Simulation summary

Formula & Case & Theory & Remark & Binding energy (positive if bound) relative to 2 separate atoms of interstitial H 5.6 Å into the amorphous HfO2 (Fermi level at the VBM of monolayer WS2) [eV] & Binding energy (positive if bound) relative to 2 separate atoms of interstitial H 5.6 Å into the amorphous HfO2 (Fermi level at mid-gap of monolayer WS2) [eV] \\
\hline
missing oxygen atom with 2 added hydrogen atoms near the monolayer-WS2/amorphous-HfO2 interface & depth in a-HfO2 = 1.1 Å, relative to interface 1 & r2SCAN+rVV10 & one site in one model; the defect moves or rebonds away from this site; a lower structure may be missing; the passivant doesn't stay bonded at the defect; not checked against measurements & -1.05 & -1.05 \\